We ran HISS on N on O's site with added H near the interface of amorphous HfO2 on amorphous In2O3 (5.5 Å into the amorphous In2O3 from interface 1) (remark: one site in one model; a metastable level in HSE06; the glass itself may hold the carrier; the passivant doesn't stay bonded at the defect; includes a wider rearrangement of the stack; the same calculation in HSE06 missed its lab check) and found that its Fermi level above the amorphous In₂O₃ VBM at which charge states +2 and +1 have equal formation energy is 2.10 eV.